ordered W$_{0.5}$Mo$_{0.5}$O$_{3}$ (#4), biaxially strained by -1% in the (001) plane by PBE (remark: doubtful) -> CBM effective mass 0.76 m_0
ScTaO$_{4}$ (#115) by PW91 -> calculated bandgap 2.63 eV
ordered W$_{0.5}$Mo$_{0.5}$N (#58) by PBE (remark: doubtful: the cells may differ in a second way, such as a distortion that only some of them made, so their differences needn't come from the stated change) -> D(E) averaged from about 0.4 eV below to about 0.4 eV above E$_{F}$ 0.441 states/eV per atom
CoAg$_{2}$Al$_{3}$ (#156), under uniaxial strain of -3% in the [1$\bar{1}$00] direction by MACE-MPA-0 (machine-learned potential) -> energy relative to the unstrained structure 4.308 meV atom⁻¹, uniaxial stress (tension positive) -2.960 GPa